A dilute Lu solute in Ta5N6 (space group P63/mcm) was studied in r2SCAN meta-GGA, where its solution enthalpy ΔH_sol of lutetium equals -3.76 eV, its E_sol(Lu) at the solubility limit equals -0.26 eV and its volume change per Lu solute atom equals 4.1 Å^3.

An isolated Lu impurity in CrB-type SiZr was studied in r2SCAN meta-GGA, where its solution enthalpy ΔH_sol of lutetium equals -1.61 eV, its E_sol(Lu) at the solubility limit equals 0.07 eV and its volume change per Lu solute atom equals 3.2 Å^3.